Calculated properties

According to rev-vdW-DF2, C adatom on Rh(111) precovered with 13.9 O atoms per nm² (1.01 nm² cell) (remark: an adsorbed atom has sunk below the surface) has a shortest bond from adsorbate C to surface Rh of 1.96 Å.